Calculated properties

When 4H-SiC (P63mc) with V on 2.78% of the C sites (1.3×10²¹ cm⁻³) (periodic array of neutral dopants, site beside 4 Si (hexagonal), at the undoped r2SCAN lattice, site symmetry m, no spin-orbit coupling) is calculated with HSE06 on r2SCAN geometries (remark: not checked against measurements; another form is close in energy, and other methods may prefer it), the calculated mean energy of the fourth-lowest majority-spin impurity band in the gap (above the valence band edge) is 1.51 eV, the calculated bottom of the fourth-lowest majority-spin impurity band in the gap (above the valence band edge) is 1.43 eV, the calculated top of the fourth-lowest majority-spin impurity band in the gap (above the valence band edge) is 1.56 eV, the filling of the fourth-lowest majority-spin impurity band in the gap is 100 %, the share on V of the fourth-lowest majority-spin impurity band in the gap is 62 % and the share on V's neighbors of the fourth-lowest majority-spin impurity band in the gap is 11 %.